Simulation summary

DD-r²SCANH with spin-orbit coupling predicts that KCu₃S₂ [C2/m] has a DD-r²SCANH direct–fundamental gap difference Eg,dir − Eg of 0.08 eV.

HSE06 gives IrO3 [Pnna] a computed minimum vertical gap between the valence and conduction bands of 1.12 eV.

r²SCAN gives InAl4 [P-3] a magnetic moment per atom of 0.00 μB/atom.

G0W0@r²SCAN gives NdTaO4 [P2/c] (remark: 4f levels left out) a r2SCAN-based G0W0 direct–fundamental gap difference of 0.38 eV.

r²SCAN predicts that Rb₂MnGaN₄ [P2/c] has a magnetic moment per atom of 0.00 μB/atom.

GGA-PBEsol gives Ni₂In₂Al [P3̄m1] a magnetic moment per atom of 0.00 μB/atom.

r²SCAN gives Zr₃TaC₄ [Pm3̄m] a ΔHf of -0.93 eV atom⁻¹.

r²SCAN+rVV10 gives LiAl₅Sb₄Te₂ [C2] a bulk elastic modulus of 47 GPa.

r²SCAN+rVV10 predicts that GaSiTe [R3̄m] has an atomic volume of 26.6 A^3/atom.

r²SCAN gives Ni₃Au₂Al₄ [I4/mmm] a mass per unit volume of 9.40 g cm⁻³, an E_hull (compound itself excluded from the hull) of 21 meV/atom, a crystal binding energy relative to isolated atoms of 4.45 eV atom⁻¹ and a density of states at the Fermi energy of 0.33 per eV per atom.

r²SCAN gives Gd₈Bi₂O₁₅ [P3̄m1] an atomic volume of 14.4 A^3/atom.

the study of a defect (r²SCAN, against HSE06's band edges) gives interstitial H in AgCu3I4 [R3m] a mid-gap defect formation energy in the most favourable chemical-potential limit of 1.31 eV.

r²SCAN predicts that Sc₃Pd₄Sn [Im3̄m] has a magnetic moment per atom of 0.00 μB/atom.

r²SCAN predicts that Na₅Nd₄Cu(BO₃)₆ [Cm] has a ΔHf of -2.77 eV atom⁻¹.

r²SCAN predicts that La2YO3 [P-3m1] has a ΔHf of -3.08 eV atom⁻¹.

r²SCAN+rVV10 predicts that CsPt₂Te₃ [R3̄m] has an atomic volume of 32.5 A^3/atom.

LDA gives LaRuSi₃ [I4mm] an atomic volume of 17.4 A^3/atom.

r²SCAN gives Ca₂LaRuO₆ [Pc] an atomic volume of 13.2 A^3/atom.

r²SCAN+rVV10 gives Tl₂ReTc₃O₁₆ [P1̄] a mass per unit volume of 5.33 g cm⁻³, an E_hull (compound itself excluded from the hull) of 16 meV/atom and a crystal binding energy relative to isolated atoms of 4.97 eV atom⁻¹.

r²SCAN+rVV10 gives Ba₅Sb₂O₂ [P4/mmm] a mass per unit volume of 5.36 g cm⁻³, an E_hull (compound itself excluded from the hull) of 42 meV/atom and a crystal binding energy relative to isolated atoms of 4.49 eV atom⁻¹.

r²SCAN gives SrLa₂Al₃O₉ [P3̄m1] a G of 108 GPa and a modulus of elasticity of 273 GPa.

r²SCAN gives the (001) face of aluminum tantalate (AlTaO₄) [I4₁/a] a surface formation energy of 0.82 J/m².

r²SCAN predicts that Al₃BC₃(112̄0) [P3̄c1] has a surface formation energy of 1.64 J/m².

RPBE gives Ni₁₃Ir₃(111) [Amm2] a RPBE adsorption energy of O of 0.25 eV, a RPBE adsorption energy of C of 1.82 eV and a carbon adsorption energy minus oxygen adsorption energy calculated with the RPBE functional of 1.58 eV.